Computed values

Si(110), with one H on each top Si atom, then modified (added H: 1.6 per nm²), recoil ejection of SiH2 from the surface, kick along the outward normal to the group SiH2 as a whole, which has 2 Si-Si bonds to the surface and whose Si lies 1.30 Å below the highest atom, 1.25 nm² cell at 0 K, one trajectory after a recoil of 6.839 eV / r²SCAN molecular dynamics / largest slab-atom displacement at the moment the ejected SiH2 comes clear 0.60 angstrom
(100) surface of aluminum, initially bare, with 3.1 chlorine atoms added per square nanometer, recoil ejection of AlCl from the surface, kick along the outward normal to the group fragment of 1 Al and 1 Cl as a whole, which has 1 Al-Al and 2 Al-Cl bonds to the surface and whose Al lies 1.87 Å below the highest atom, 1.27 nm² cell at 0 K, one trajectory after a recoil of 5.009 eV / r²SCAN molecular dynamics / largest displacement in the slab (as the fragment of 1 Al and 1 Cl comes clear) 1.77 Å
reconstructed OH-terminated amorphous Al2O3 after substitution of OH by F at an areal density of 3.6 nm⁻², recoil ejection of AlF from the surface, outward-normal kick to the whole AlF group incl. shared ligands, 4 Al-O and 1 F-Al bonds to the surface, Al 2.39 Å below the highest atom, 1.11 nm² cell, 0 K, one trajectory, 28.56 eV recoil / r²SCAN molecular dynamics (remark: a learned potential made the glass) / largest slab-atom displacement at the moment the ejected AlF comes clear 2.27 angstrom
(110) surface of molybdenum, initially bare, with 4.8 bromine atoms added per square nanometer, recoil ejection of MoBr from the surface, MoBr incl. shared ligands, outward surface-normal recoil of 9.63 eV (one trajectory), 10 Mo-Mo and 2 Br-Mo surface bonds, Mo 2.13 Å below the top atom, 0.84 nm² cell, 0 K / r²SCAN molecular dynamics / largest slab-atom displacement at the moment the ejected MoBr comes clear 0.27 angstrom
(0001) surface of α-quartz SiO2 bearing 9.7 geminal silanols per nm², with 0.7 HF per nm² added, recoil ejection of H2O from the surface, single-trajectory MD, 0.7894 eV outward-normal recoil of the intact H2O, which has no covalent bonds to the surface and its O 0.68 Å below the highest atom, 1.44 nm² cell, 0 K / r²SCAN molecular dynamics (remark: may be off, as the trajectory didn't conserve energy well) / largest slab-atom displacement at the moment the ejected H2O comes clear 0.35 angstrom